HfZrOs2Ir2Al2 [P-4m2] by r2SCAN -> bulk modulus 238 GPa
cubic pyrochlore thulium pyrogermanate by r2SCAN -> bulk modulus 227 GPa